DFT results

| formula | space group | functional | static dielectric constant |
|---|---|---|---|
| BaSrMgAs2 | Cmc21 | r2SCAN and r2SCAN+rVV10 | 15 |